Calculated properties

Formula & Space group & Functional & ΔHf [eV per atom] \\
\hline
trigonal Ti3C2 & P-3m1 & LDA & -0.81 \\